DFT results

r2SCAN meta-GGA run on one excess Cd atom in organosilicate low-k dielectric (SiCOH) with 1/4 of bridges as CH2, total cell charge +2, mean over cells of the lowest-energy site (remark: this method missed its lab check; the glass is a bond-switching model) finished: distance from Cd to its nearest atom = 2.29 Å